First-principles data

Compound	System	Method	Remark	E_ad (negative values indicate attraction to the surface) [eV]
HexSH adsorbed on amorphous SiO2 with 4.1 F per nm²	0.69 intact molecules per nm²	rev-vdW-DF2//r2SCAN+rVV10	not checked against measurements; one small patch, and a learned potential made the glass; the surface is metastable, as it has a lower form	-0.57